crystal	space group	theory	result
ZnIr	Pm-3m, cubic	DFT (r2SCAN)	density of states N(E) averaged over approximately EF ± 0.2 eV 0.831 states/eV per atom; mean Fermi speed 4.992 10⁵ m/s; VRH shear modulus G 89.92 GPa; Young's modulus (Voigt–Reuss–Hill average) 238.0 GPa; elastic stiffness constant C11 295.3 GPa; elastic stiffness constant C12 188.9 GPa
K2TaNbO6	Fm-3m, cubic	LAK	E − E(Amm2) 7.31 meV per atom